DFT-HSE06 predicts that P on N's site in α-Si3N4 (P31c) (on the 6c site with 3 Si neighbours at a mean 1.73 Å) has a distance between P and its nearest neighbor Si in the -2 charge state of 2.08 angstrom and a magnitude of the P displacement from its lattice site for defect charge -2 of 0.51 angstrom.